{"compound": "InGaZnO₄ with an amorphous structure", "system": "13 O atoms (those within 4 Å of the defect) at interstitial H (charge -1; as H on metal; nearest metals Zn at 1.7 Å, In at 1.8 Å, Zn at 2.8 Å, In at 2.8 Å and Ga at 2.9 Å)", "method": "r2SCAN meta-GGA", "remark": "not checked against measurements; a learned potential made the glass; usually not the lowest form at this charge; without the cell's charged background, about 0.2 eV higher per unit of positive charge", "initial-state ⟨EB(defect) − EB(no defect)⟩ for the O 1s level of the same atoms [eV]": -0.12}
{"compound": "surface reaction CH₂CHCCH* → CH₂CHCC* + H* on the Si-terminated PtSi(011) surface (axes b < a < c)", "method": "harmonic transition-state theory on RPBE//rev-vdW-DF2", "remark": "the surface itself rearranges", "log10 of the backward rate constant in site⁻¹ s⁻¹ at 300 °C and unit coverages": 2.5}
{"compound": "AlCl₃ adsorbed on β-Si₃N₄(0001) carrying 6.0 F atoms and 6.0 NH groups per square nanometre", "system": "adsorbed without dissociation, 0.67/nm²", "method": "r²SCAN+rVV10", "remark": "not checked against measurements", "ΔE_ads relative to ½ Al₂Cl₆(g) [eV]": -0.36}
{"compound": "aqueous reaction with reactants NH₃ and Si(OH)₄ and products Si(OH)₃(NH₂) and H₂O", "system": "1 M in pure H2O, no dissociation, no explicit solvent waters", "method": "DLPNO-CCSD(T)/CBS//B3LYP-D4 plus ωB97M-V/SMD solvation", "remark": "checked against only a few measurements", "ΔG_rxn at 25 °C [kJ/mol]": 44.9}
{"compound": "substitutional Cl at the O site in a-InGaZnO with In:Ga:Zn = 2:1:1", "system": "per-site values, averaged", "method": "DD-PBE0", "remark": "a learned potential made the glass; not checked against measurements; some of its traps are shallow in r2SCAN, and may ionise in a larger cell", "(+/−) defect level below the bottom of the conduction band [eV]": -0.27}
{"compound": "amorphous In-Ga mixed oxide with a molar In-to-Ga ratio of 1:1", "system": "O atom (bonded to 2 In and 1 Ga; 2.72 Å from the defect) at interstitial H (charge -1; as H on metal; nearest metals In at 1.8 Å, Ga at 2.3 Å, Ga at 2.9 Å, In at 3.0 Å and Ga at 3.2 Å)", "method": "LAK on r²SCAN geometries", "remark": "such values missed their lab check; a learned potential made the glass; usually not the lowest form at this charge", "¹⁷O quadrupolar coupling constant C_Q [MHz]": 4.65}
{"compound": "gaseous WO2(OH)", "system": "name: hydroxodioxotungsten", "method": "binary-encounter-Bethe (BEB) theory on Hartree-Fock orbitals with an ωB97M-V threshold", "remark": "not checked against measurements; Hartree-Fock's electronic state may differ from DFT's", "Maxwellian electron-impact ionization rate coefficient at Te = 2 eV [m³/s]": 9.8e-17, "Maxwellian electron-impact ionization rate coefficient at Te = 3 eV [m³/s]": 9.4e-16, "Maxwellian electron-impact ionization rate coefficient at Te = 5 eV [m³/s]": 7.4e-15, "Maxwellian electron-impact ionization rate coefficient at Te = 10 eV [m³/s]": 4.5e-14}
{"compound": "the reaction CCCHO* → HCO* + C2* on Mo(110)", "method": "RPBE//rev-vdW-DF2", "remark": "not checked against measurements", "energy of reaction with all species adsorbed separately [eV]": -0.44}